Computed values

Crystal & Space group & Method & Calculated band gap [eV] \\
\hline
CsCl-type HgLa & Pm$\bar{3}$m & PBE+D3 & 0.00 \\